Computed values

Ti3Zn2Ga (Cmmm) | r2SCAN | E_form -0.35 eV/atom
TaWSe4 (Pmma), two-dimensional structure, 1-layer-thick film | optB86b-vdW (remark: doubtful: it includes the strain energy of another functional's geometry) | E_form -0.58 eV/atom
PdCu4 (I4/m) | LDA (remark: doubtful: it includes the strain energy of another functional's geometry) | E_form -0.05 eV/atom
ordered Ba1.5Sr1.5Au2Zn2As4 (C2/m) | r2SCAN (remark: doubtful: it includes the strain energy of another functional's geometry) | E_form -0.93 eV/atom